bare monoclinic HfO2(001), C atom (in C2H5S; bonded to 3 H and C) of reacted EtSH (split into C2H5S (on Hf) and H (on O)), coverage 0.95 per nm² / PBEsol ΔSCF on r2SCAN+rVV10 geometries (remark: its lab check passed, but had no case like this; the surface is metastable, as it has a lower form; other products may be lower) / C 1s binding energy (referenced to the vacuum level of the adsorbate-free surface, calibrated to one measured line) 290.18 eV
host Si-O bond close to the interface of an amorphous HfO<sub>2</sub> film on amorphous SiO<sub>2</sub>, 1.3 Å into the amorphous SiO2 from interface 1, total charge 0, reaction: Si-O + H2 → Si-H + H-O / HISS + transition-state theory with a kT/h prefactor (remark: one path at one site in one model; the products have a lower arrangement; not checked against measurements) / log10 of the backward rate constant in s⁻¹, including ZPE correction, at 125 °C 1.0 / log10 of the backward rate constant in s⁻¹, including ZPE correction, at 400 °C 6.1
polar orthorhombic (Pca21) Hf0.5Zr0.5O2 with Ba on 3.12% of the cation sites and compensating vacancies on 1.56% of the O sites, stress-free, one quasi-random Zr16Hf15BaO63 cell / HSE (remark: not checked against measurements) / VRH bulk modulus 198 GPa / shear modulus (Voigt–Reuss–Hill average) 105 GPa
Mo(110) with 25% of its top-layer atoms replaced by Al / RPBE (remark: the added element's arrangement is assumed) / work function φ 4.35 eV
gas-phase abstraction Ru(dmpd)2 + CH3 → Ru(CH3C(CH2)CHC(CH2)CH2)(dmpd) + CH4, dmpd: 2,4-dimethylpentadienyl / ωB97M-V//ωB97X-D3(BJ) (remark: this method missed its lab check on activation energies) / H(TS) − H(separated reactants) at 298 K on the doublet (S = 1/2) surface 42.8 kJ/mol
amorphous InGaZnO<sub>4</sub> quenched at 270 K/ps, O atom (bonded to 3 Ga; 3.39 Å from the defect) at interstitial H (charge -1; as H on metal; nearest metals Zn at 1.7 Å, In at 1.9 Å, Ga at 2.9 Å, In at 3.1 Å and Ga at 3.5 Å) / r²SCAN (remark: such values missed their lab check; a learned potential made the glass; usually not the lowest form at this charge; includes a lasting rearrangement of the glass) / ¹⁷O quadrupole coupling C_Q (eQV_zz/h) 5.45 MHz / asymmetry parameter of the nuclear quadrupole interaction 0.53
vanadium–copper neutral-atom pair in isolation, most stable electronic state found, E = 0 for the dissociated atoms / scalar-relativistic PBE0 (remark: not checked against measurements) / V(r = 1.8 Å) 0.796 eV / V(r = 2 Å) -0.735 eV
Ce-doped polar orthorhombic ZrO<sub>2</sub> (Pca2₁) with Ce on 25% of cation sites, cell and ions relaxed to zero stress, single Zr<sub>24</sub>Ce<sub>8</sub>O<sub>64</sub> SQS cell / r2SCAN+rVV10 (remark: the polar phase is strongly distorted) / mean Born effective charge on Ce atoms 5.56 e / mean Born effective charge on Zr atoms 5.50 e / mean Born effective charge on O atoms -2.76 e